At the vdW-DF-C09 level, VReS3Te in P3m1, trigonal shows a mean density of states in a window of roughly ±0.2 eV centred on EF of 0.721 states/eV per atom, a DOS spin polarization near EF of -27.25 % and a largest local spin magnetic moment μ_spin of 0.637 Bohr magnetons.
According to LDA (VWN), a free-standing 2D crystal of GeGa2Te4 has a mean density of states in a window of roughly ±0.2 eV centred on EF of 0.294 states/eV per atom.
According to RPBE, CoNiSn4 in P4/mmm, tetragonal has a mean density of states in a window of roughly ±0.2 eV centred on EF of 0.463 states/eV per atom, a Voigt–Reuss–Hill shear modulus of 43.57 GPa, a polycrystalline Young's modulus (Hill) of 113.0 GPa, an elastic modulus C11 of 148.1 GPa, an elastic modulus C12 of 75.01 GPa and an elastic modulus C13 of 55.14 GPa.
At the DFT-PBEsol level, Heusler TiRu2Al shows a mean density of states in a window of roughly ±0.2 eV centred on EF of 0.883 states/eV per atom and a ⟨vF⟩ of 3.370 10⁵ m/s.
At the DFT-PBE level, Hf4Nb in P-3m1 (at 1 GPa) shows a mean density of states in a window of roughly ±0.2 eV centred on EF of 0.864 states/eV per atom.
According to WC, HfZr2TiSi4 in Pmm2, orthorhombic has a mean density of states in a window of roughly ±0.2 eV centred on EF of 0.439 states/eV per atom.
At the DFT (LDA) level, Zr2Rh4AlSb in R-3m shows a mean density of states in a window of roughly ±0.2 eV centred on EF of 0.422 states/eV per atom.
At the DFT-PBEsol level, InGaP2 in P63mc (at 2 GPa) shows a mean density of states in a window of roughly ±0.2 eV centred on EF of 0.200 states/eV per atom.
At the DFT-PBEsol level, LiCu4PBi2 in P4/mmm, tetragonal shows a mean density of states in a window of roughly ±0.2 eV centred on EF of 0.378 states/eV per atom.
At the DFT-PBEsol level, ordered Hf0.75Zr0.25N in Pm-3m, cubic shows a mean density of states in a window of roughly ±0.2 eV centred on EF of 0.311 states/eV per atom, a Voigt–Reuss–Hill shear modulus of 168.0 GPa, a polycrystalline Young's modulus (Hill) of 420.5 GPa, an elastic modulus C11 of 636.1 GPa, an elastic modulus C12 of 104.7 GPa and an elastic modulus C44 of 122.5 GPa.
At the DFT-PBEsol level, Sr2HfRuO6 in P4/mmm, tetragonal (at 5 GPa) shows a mean density of states in a window of roughly ±0.2 eV centred on EF of 0.415 states/eV per atom, a DOS spin polarization near EF of 6.55 % and a largest local spin magnetic moment μ_spin of 0.166 Bohr magnetons.
According to DFT-PBEsol, CoPt2RuSi4 in Pm, monoclinic has a mean density of states in a window of roughly ±0.2 eV centred on EF of 0.287 states/eV per atom, a DOS spin polarization near EF of 5.45 % and a largest local spin magnetic moment μ_spin of 0.098 Bohr magnetons.